When an O atom (bonded to 1 Ga at 1.84 Å, 1 Zn at 2.01 Å and 2 In at 2.24 to 2.30 Å; 4.9 Å into the amorphous In3GaZn2O8 from the interface) in a stack of bilayer of a-Al₂O₃ on top of a-In₃GaZn₂O₈ is calculated with r²SCAN ΔSCF on HSE06 geometries (remark: atoms' shifts narrowly missed their lab check; one small model of the interface), the O 1s chemical shift from the average binding energy in the bulk-like region of the amorphous In₃GaZn₂O₈ is 0.51 eV.

We ran LAK ΔSCF on r²SCAN geometries on an O atom (neighbours Ga at 1.89 Å (which has 4 O), Ga at 2.09 Å (5 O), In at 2.16 Å (6 O), In at 2.21 Å (5 O)) in amorphous indium gallium oxide with an atomic In:Ga ratio of 1:1 (defect-free, quenched sample 3) (remark: not checked against measurements; a learned potential made the glass) and found that its ΔEB(O 1s) with respect to the pristine-film O average is 0.41 eV.

When a hydroxyl's O at interstitial H (charge -1; with two electrons trapped on metals) in amorphous indium gallium zinc oxide with an atomic ratio of In:Ga:Zn = 3:2:1 is calculated with HSE06 ΔSCF on r²SCAN geometries (remark: a learned potential made the glass; without the cell's charged background, about 0.2 eV higher per unit of positive charge; some sites may ionize in a larger cell; some sites include a lasting rearrangement of the glass; most sites are probably less stable than at charge +1), the average O 1s binding energy shift of 8 sites with respect to the O average in the defect-free film is 0.95 eV, the O 1s chemical shift with respect to the average O 1s binding energy in the defect-free film, lowest of 8 sites is 0.35 eV and the O 1s BE shift vs. the defect-free film's O mean (highest of 8 sites) is 1.30 eV.

We ran r²SCAN ΔSCF on an O atom (bonded to 1 Ti at 2.25 Å and 4 Hf at 2.27 to 2.50 Å; 2.2 Å into the monoclinic HfO2(010) from the electrode's outer plane) in a stack of TiN(001)–monoclinic HfO₂(010)–TiN(001) sandwich structure (remark: atoms' shifts narrowly missed their lab check; one small model of the interface; the stack has a lower, rebuilt form; the shift's zero is unsure by a few tenths of an eV) and found that its O 1s binding energy shift relative to the average in monoclinic HfO₂(010) at 3 to 5.5 Å from the metal is 0.09 eV.